MgZnO2 [Pmc21]; r2SCAN; hole Fröhlich coupling constant: 4.0; electron Fröhlich coupling constant: 1.1
monoclinic rubidium tetrabromoaurate [P2_1/c, no. 14], 300 K; r2SCAN+rVV10; median mean free path of heat-carrying phonons: 5.2 nm; median group velocity of heat-carrying phonons: 1.0 km s⁻¹; median lifetime of heat-carrying phonons: 4.4 ps